Calculated properties

compound  symmetry  functional  net magnetic moment μ [μB/atom]
LiNiZn2  Fm-3m, No. 225  DFT (r2SCAN)  0.0
TlSe-type InGaSe2  I4/mcm  r²SCAN+rVV10  0.0
TcIr3PtBe3  P4mm, No. 99  DFT (PBEsol)  0.0
PdAu2Al6  Immm, No. 71  DFT (r2SCAN)  0.0
potassium cyanate  Ima2, No. 46  r²SCAN+rVV10  0.0
barium orthotitanate  Cmcm, No. 63  DFT (r2SCAN)  0.0
CuI  P4/nmm  r²SCAN+rVV10  0.0
Zr3Pt3Sb4  I-43d, No. 220  DFT (r2SCAN)  0.0